Computed values

formula  symmetry  method  remark  result
InAs  -  r2SCAN with spin–orbit coupling  The undoped crystal's own electrons and holes change the coefficient by 10 μV/K or more up to 10¹⁹ per cm³ at 300 K, up to 10¹⁹ at 600 K and up to 10²⁰ at 900 K, and the second set's often at heavier doping and lower temperature too. Those values, of which some even have their sign reversed, hang on the gap, and on giving electrons and holes the same relaxation time. r2SCAN usually makes a gap too narrow. HSE06 gives these bands a gap of 0.32 eV  thermopower of the undoped material at room temperature assuming DOS-proportional scattering -55 uV/K; thermopower of the undoped material at 600 K assuming DOS-proportional scattering -18 uV/K; thermopower of the undoped material at 900 K assuming DOS-proportional scattering -13 uV/K
YAlC  Cmcm  r2SCAN with spin–orbit coupling  The undoped crystal's own electrons and holes change the coefficient by 10 μV/K or more up to 10²¹ per cm³ at 300 K, up to 10²¹ at 600 K and up to 10²¹ at 900 K, and the second set's often at heavier doping and lower temperature too. Those values, of which some even have their sign reversed, hang on the overlap, and on giving electrons and holes the same relaxation time. r2SCAN can close a real gap. HSE06 gives these bands no gap  thermopower of the undoped material at room temperature assuming DOS-proportional scattering -1 uV/K; thermopower of the undoped material at 600 K assuming DOS-proportional scattering 3 uV/K; thermopower of the undoped material at 900 K assuming DOS-proportional scattering 6 uV/K
Zr$_2$NiRuBi$_2$  I$\bar{4}$2d  r2SCAN with spin–orbit coupling  The undoped crystal's own electrons and holes change the coefficient by 10 μV/K or more up to 10¹⁸ per cm³ at 600 K and up to 10¹⁹ at 900 K, and the second set's often at heavier doping and lower temperature too. Those values, of which some even have their sign reversed, hang on the gap, and on giving electrons and holes the same relaxation time. HSE06 gives these bands a gap of 0.67 eV  thermopower of the undoped material at room temperature assuming DOS-proportional scattering 382 uV/K; thermopower of the undoped material at 600 K assuming DOS-proportional scattering 41 uV/K; thermopower of the undoped material at 900 K assuming DOS-proportional scattering -98 uV/K
chalcopyrite CdSiAs2  I-42d  r2SCAN with spin–orbit coupling  -  thermopower of the undoped material at 600 K assuming DOS-proportional scattering -878 uV/K; thermopower of the undoped material at 900 K assuming DOS-proportional scattering -583 uV/K
CoAs2  Pnnm  HSE06 with spin–orbit coupling  -  thermopower of the undoped material at room temperature assuming DOS-proportional scattering -20 uV/K; thermopower of the undoped material at 600 K assuming DOS-proportional scattering -31 uV/K; thermopower of the undoped material at 900 K assuming DOS-proportional scattering -37 uV/K
Sr$_2$SnSe$_3$  Immm  r2SCAN with spin–orbit coupling  -  thermopower of the undoped material at 900 K assuming DOS-proportional scattering -614 uV/K
SrCuSb  P6$_3$/mmc  r2SCAN with spin–orbit coupling  The undoped crystal's own electrons and holes change the coefficient by 10 μV/K or more up to 10¹⁹ per cm³ at 300 K, up to 10¹⁹ at 600 K and up to 10²⁰ at 900 K, and the second set's often at heavier doping and lower temperature too. Those values hang on the overlap, and on giving electrons and holes the same relaxation time. r2SCAN can close a real gap. HSE06 gives these bands a gap of 0.23 eV  thermopower of the undoped material at room temperature assuming DOS-proportional scattering 51 uV/K; thermopower of the undoped material at 600 K assuming DOS-proportional scattering 42 uV/K; thermopower of the undoped material at 900 K assuming DOS-proportional scattering 43 uV/K
Cu$_3$N  Pm$\bar{3}$m  r2SCAN with spin–orbit coupling  The undoped crystal's own electrons and holes change the coefficient by 10 μV/K or more up to 10¹⁸ per cm³ at 300 K, up to 10²⁰ at 600 K and up to 10²⁰ at 900 K, and the second set's often at heavier doping and lower temperature too. Those values, of which some even have their sign reversed, hang on the gap, and on giving electrons and holes the same relaxation time. r2SCAN usually makes a gap too narrow. HSE06 gives these bands a gap of 0.76 eV  thermopower of the undoped material at room temperature assuming DOS-proportional scattering -81 uV/K; thermopower of the undoped material at 600 K assuming DOS-proportional scattering -202 uV/K; thermopower of the undoped material at 900 K assuming DOS-proportional scattering -185 uV/K
ordered Hg$_{0.25}$Cd$_{0.75}$Te  P$\bar{4}$3m  HSE06 with spin–orbit coupling  -  thermopower of the undoped material at 600 K assuming DOS-proportional scattering -676 uV/K; thermopower of the undoped material at 900 K assuming DOS-proportional scattering -446 uV/K
BiSF  Pnma  r2SCAN with spin–orbit coupling  -  thermopower of the undoped material at 900 K assuming DOS-proportional scattering -802 uV/K
LuCuS$_2$  P3m1  r2SCAN with spin–orbit coupling  -  thermopower of the undoped material at 900 K assuming DOS-proportional scattering 188 uV/K
AuAlTe$_2$  Pccm  HSE06 with spin–orbit coupling  -  thermopower of the undoped material at 900 K assuming DOS-proportional scattering -431 uV/K